Simulation summary

Task: estimate the r2SCAN result for Ti4RhPd in Cmmm.
Answer: unscreened plasma energy of free electrons 3.99 eV, least unscreened plasma energy over polarisations 3.48 eV, lowest plasmon 9.84 eV, plasmonic quality −ε1/ε2 at 633 nm 0.04, sunlight absorbed by an opaque piece 39 % and daylight through a 10 nm film 16 %